DFT results

Calculations on Au4 Cu4 Ru1 in I4/mmm with PBEsol+DMFT yield a theoretical band gap of 0.00 eV. Calculations on wolframite-type indium niobate (+1.5% uniaxial strain along [010]) with LAK (remark: doubtful) yield a hole mass (harmonic mean over directions) of 1.506 m_e. Calculations on S8 W2 Zr1 in P-3m1 with rev-vdW-DF2 yield a density of 4.272 g/cm³, a mean distance to the nearest neighbour of 2.218 Å, a lattice constant a of 7.252 Å, a lattice constant c of 6.105 Å and a mean distance from the Zr site to its 6 nearest neighbours of 2.532 Å. With HSE12, we obtain for WCu2Zn in P4/mmm a theoretical band gap of 0.00 eV. Calculations on Zr3Se2 in I4/mmm (at 3 GPa) with r2SCAN+D3(BJ) yield a change in volume of -4.011 %. With r2SCAN meta-GGA, we obtain for Cu2GeSe2Te in Imm2 a lattice constant a of 4.068 Å, a lattice constant b of 11.94 Å, a lattice constant c of 5.732 Å, a density of 5.791 g/cm³ and a mean distance to the nearest neighbour of 2.426 Å. Calculations on C6 V1 Zr5 in C2/m with GGA-PBEsol yield a volume of 12.1 Å³ per atom. Calculations on Ru3Al2Si in Cmmm (+1.5% biaxial strain in the (100) plane) with MACE-MPA-0 (machine-learned potential) yield an energy relative to the unstrained cell of 7.648 meV/atom and a mean in-plane stress, positive in tension of 5.939 GPa. Calculations on Co3 Mo4 Pt3 in P3m1 with MACE-MPA-0 (machine-learned potential) (remark: without LO-TO splitting) yield a highest zone-center phonon of 213 cm⁻¹. Calculations on ordered Al$_{0.5}$Ga$_{0.5}$N in P3m1 with RPA@r2SCAN yield an energy relative to the P-3m1 order of 3.573 meV/atom. Calculations on Co2 Fe6 Mn3 Ni4 in P-1 with r2SCAN meta-GGA (remark: doubtful) yield a volume of 11.9 Å³ per atom. Calculations on Cr2 V2 W1 in R-3m with GGA-PBEsol yield an elastic constant C33 of 336.9 GPa, an elastic constant C44 of 118.2 GPa, a Poisson's ratio (Hill average) of 0.334, a longitudinal speed of sound in a polycrystal of 6.092 km/s, a transverse speed of sound in a polycrystal of 3.041 km/s and an elastic Debye temperature of 435.0 K. Calculations on Hf1 Mo6 P4 in P-6m2 with r2SCAN meta-GGA yield a density of 8.994 g/cm³, a mean distance to the nearest neighbour of 2.491 Å, a lattice constant a of 7.584 Å, a lattice constant c of 3.255 Å and a mean distance from the Mo site to its first shell of neighbours of 2.653 Å. With PBEsol+DMFT, we obtain for Al3 Co4 Ge1 in Pmmm (-1% uniaxial strain along [001]) a largest lasting moment of a d shell in the paramagnet of 0.270 μB, a largest instantaneous moment of a d shell of 1.338 μB and a mass enhancement of the quasiparticles of 1.524. Calculations on Sb1 Se2 Sn1 in P2$_{1}$/m with r2SCAN meta-GGA yield a volume of 29.2 Å³ per atom. Calculations on Cu1 Mn3 Pt12 in P4/mmm with r2SCAN meta-GGA yield a magnetic moment of 0.84 μB per atom.